With GGA-PBEsol, we obtain for Mn3Cr5Co (Imm2) (remark: doubtful: the cell and its end members may not have kept one structure) an excess enthalpy over a mechanical mixture of I4/mmm Mn₈Co and I4/mmm Cr₈Co of 11.19 meV atom⁻¹.